Computed values

Calculations on a 2D sheet of Al₃In₂GaTe₂Se₄ with MACE-MPA-0 (machine-learned potential) yield a mixing energy relative to isostructural In₅GaTe₂Se₄ and Al₅GaTe₂Se₄ sheets of -4.176 meV atom⁻¹.
With MACE-MPA-0 (machine-learned potential), we obtain for a 2D sheet of Al₄InGaTe₂Se₄ a mixing energy relative to isostructural In₅GaTe₂Se₄ and Al₅GaTe₂Se₄ sheets of 3.917 meV atom⁻¹.